Q: What does DFT (r2SCAN) give for tetragonal IrRh2Nb3 (P4/mmm)?
A: The elastic constant (C11) is 407 GPa, the elastic constant (C12) is 139 GPa, the elastic constant (C13) is 185 GPa, the elastic constant (C33) is 412 GPa, the elastic constant (C44) is 115 GPa and the elastic constant (C66) is 34.7 GPa.

Task: estimate the DFT (r2SCAN) result for tetragonal Au2V3 (I4/mmm).
Answer: elastic constant (C11) 198 GPa, elastic constant (C12) 111 GPa, elastic constant (C13) 130 GPa, elastic constant (C33) 176 GPa, elastic constant (C44) 70.3 GPa and elastic constant (C66) 72.5 GPa